DFT results

[HSE06 hybrid DFT] MgGa2GeN4 (I-42m), -0.5% uniaxial strain along [001]: strain averaged over the two transverse directions = 0.186 %
[optB88-vdW] orthorhombic PbBa2F6 (Immm), +1.6% biaxial strain parallel to (010), zero out-of-plane strain: calculated band-gap energy = 4.87 eV
[RPA@r²SCAN] tetragonal AlN (P4_2/mnm): formation energy = -1.58 eV/atom; vs measured: AlN (hexagonal, P63mc): formation enthalpy -1.65 eV/atom (298.15 K)
[HSE06 hybrid DFT] tetragonal YLaS2 (P4/mmm): volume = 23.1 Å³ per atom